Computed values

Ti$_{7}$Mn$_{8}$ZnH$_{2}$ in Cmmm, orthorhombic; r2SCAN meta-GGA; formation energy per atom -0.14 eV per atom
PtGaSbS6 in P21/m, no spin; r²SCAN+rVV10; formation energy per atom -0.40 eV per atom
Mg2FeScMo2O8 in Pmma; r²SCAN+U; formation energy per atom -2.56 eV per atom
NbMo2N3 in Pmn21; r2SCAN meta-GGA; formation energy per atom -0.77 eV per atom
BaNi$_{2}$Fe$_{2}$N$_{4}$ in P2$_{1}$/m, monoclinic; r2SCAN meta-GGA; formation energy per atom -0.27 eV per atom
Sr6Ge in P21/m; r2SCAN meta-GGA; formation energy per atom -0.26 eV per atom
La2NiInO6 in P-1; r²SCAN+U; formation energy per atom -2.65 eV per atom
Y$_{2}$CoSe$_{2}$F$_{4}$ in P$\bar{3}$m1, trigonal; r²SCAN+rVV10; formation energy per atom -3.09 eV per atom
AlMo$_{4}$N$_{5}$ in P2$_{1}$2$_{1}$2, orthorhombic; r2SCAN meta-GGA; formation energy per atom -0.71 eV per atom
Co3TaO6 in R3; r²SCAN+U; formation energy per atom -1.90 eV per atom
LaMnAlO$_{4}$ in I4mm, tetragonal; r²SCAN+U; formation energy per atom -3.04 eV per atom
GaTi$_{3}$N$_{4}$ in P3m1, trigonal, no spin; r2SCAN meta-GGA; formation energy per atom -1.47 eV per atom
Zn$_{2}$OTe in Pna2$_{1}$, orthorhombic; r²SCAN+rVV10; formation energy per atom -0.96 eV per atom
KAuTe in P6$_{3}$/mmc, hexagonal; r²SCAN+rVV10; formation energy per atom -0.73 eV per atom
SrMn(CO$_{3}$)$_{2}$ in P$\bar{1}$, triclinic; r²SCAN+U; formation energy per atom -2.17 eV per atom
Zr$_{8}$CoNi$_{5}$Pd$_{3}$Pb$_{8}$ in R3m, rhombohedral; DFT (PBEsol); formation energy per atom -0.42 eV per atom
Ti$_{6}$V$_{9}$Al in Pm$\bar{3}$m, cubic; r2SCAN meta-GGA; formation energy per atom -0.13 eV per atom
KSr5Ti4TaVN12 in P4mm; r2SCAN meta-GGA; formation energy per atom -1.45 eV per atom
Hf$_{2}$GeN$_{4}$ in Imma, orthorhombic; r2SCAN meta-GGA; formation energy per atom -1.25 eV per atom
Ca$_{2}$La$_{3}$V$_{3}$O$_{13}$ in P6$_{3}$/m, hexagonal; r2SCAN meta-GGA; formation energy per atom -3.24 eV per atom
BaHgGe$_{2}$O$_{6}$ in P$\bar{1}$, triclinic; r2SCAN meta-GGA; formation energy per atom -1.85 eV per atom
CuTaF$_{8}$ in P$\bar{1}$, triclinic; r²SCAN+rVV10; formation energy per atom -2.75 eV per atom
Ba$_{9}$B$_{60}$O$_{20}$ in C2, monoclinic; r2SCAN meta-GGA; formation energy per atom -1.30 eV per atom
NiS in F$\bar{4}$3m, cubic; r²SCAN+rVV10; formation energy per atom -0.41 eV per atom [observed: NiS (millerite, R3m): formation enthalpy = -84.9 kJ/mol (298.15 K)]